Q: What does r2SCAN on HSE06 geometries give for Ge on Zr's site next to Mg on Zr's site in monoclinic ZrO2 (P21/c) (charge -1, spin 1/2, about C1 symmetry, nucleus: O with 1 Ge at 1.85 Å and 1 Zr at 2.16 Å, with the most spin) (remark: this charge is never the stable one; in a test radical the isotropic part was over 25% off the all-electron value)?
A: The isotropic hyperfine parameter a for ¹⁷O is -84.1 MHz and the axial component of the ¹⁷O hyperfine tensor, (A∥ − A_iso)/2 is -89.7 MHz.

Task: estimate the r²SCAN result for an O atom (bonded to 1 In and 2 Ga; 3.30 Å from the defect) at interstitial H (charge -1; as H on metal; nearest metals Ga at 1.5 Å, Ga at 2.4 Å, Ga at 2.8 Å, Ga at 3.1 Å and Ga at 3.3 Å) in amorphous InGaZnO_x (In/Ga/Zn molar ratio 2/3/1) (remark: not checked against measurements; a learned potential made the glass; usually not the lowest form at this charge; includes a lasting rearrangement of the glass; without the cell's charged background, about 0.2 eV higher per unit of positive charge; with the core hole its sign may differ).
Answer: initial-state O 1s core-level shift (CLS) from the mean O binding energy in the defect-free film 0.11 eV and initial-state O 1s core-level binding energy shift relative to the same atom in the defect-free structure 0.13 eV

Task: estimate the optB88-vdW on rev-vdW-DF2 geometries result for an ordered monolayer of the thiol C18H38S (R-SH → RS* + ½ H2, R = octadecyl) on pristine Ta-terminated θ-TaN (0001) surface (remark: not checked against measurements; the uncoated surface has a lower, rebuilt form; a small difference, which magnifies errors).
Answer: energy change per molecule added on taking the packing density from 3.84 to 4.48 per nm² (negative if energy is released) -5.1 eV and energy change per molecule added on taking the packing density from 4.48 to 5.38 per nm² (negative if energy is released) -3.4 eV

Q: What does PBEsol ΔSCF on r2SCAN+rVV10 geometries give for an S atom (bonded to 4 W of the surface) of reacted SOCl2 (split into S (on W), O (on W) and 2 × Cl (on W)) on pristine W(110) (coverage 0.88 per nm²) (remark: not checked against measurements; other products may be lower)?
A: The E_B(S 2p3/2) + φ(adsorbate-free surface) − E_B(S 2p3/2 of gaseous SOCl₂, site bonded to O and 2 Cl) is -7.15 eV.

Task: estimate the BEEF-vdW on rev-vdW-DF2 geometries result for an ordered monolayer of the phosphonic acid C4H11O3P (R-PO(OH)2 → RPO3* + H2, R = butyl) on pristine Al(111) (4.84 molecules per nm², 1 per cell) (remark: not checked against measurements).
Answer: work function of the unfunctionalized surface 4.32 eV

Task: estimate the HSE06 result for the O-Si pair (Oᵢ–Si_La) in hexagonal La₂O₃ (P3̄m1) (charge 0, spin 1/2, about C1 symmetry, nucleus: La with 7 O at 2.37 to 2.72 Å, 2.49 Å from the atom with the most spin) (remark: this charge is never the stable one).
Answer: Voronoi atomic spin population ρ 0.018 electrons, s-projected spin magnetization within the atom's PAW sphere 0.002 electrons, p-orbital spin population in the atom's PAW sphere 0.011 electrons, integrated d spin density inside the atomic PAW sphere 0.002 electrons and f component of the site's PAW-sphere spin magnetisation 0.002 electrons

Q: What does GGA-PBEsol give for a random distribution of Si on the La sublattice of LaSi₂ (I4₁/amd) (6.2 per 100 lattice sites, or 19% of the La sites) (remark: many defects may have changed form on relaxing; not fully relaxed)?
A: The approximate La share of the projected DOS at the Fermi level is 50 % and the approximate Si share of the projected DOS at the Fermi level is 50 %.

Task: estimate the rev-vdW-DF2//r2SCAN+rVV10 result for the reaction O-W(NtBu)2(NMe2)* + O3 → O-W(NtBu)2(NMeCH2-OOOH)* (oxidant's insertion; following O-H* + W(NtBu)2(NMe2)2 → O-W(NtBu)2(NMe2)* + HNMe2; the grafted W is bonded to one O of the surface) on α-cristobalite SiO2(101) with 4.9 single silanols per nm² (1.63 nm² cell) (remark: not checked against measurements; a higher saddle may lie on the way; a lower path may exist; an electron probably moves on adsorption; one determinant describes ozone poorly; the surface has already gained unpaired spins).
Answer: ΔE‡ (from the adsorbed state) 0.39 eV and ΔE‡_overall, largest rise from any state to a subsequent one 0.39 eV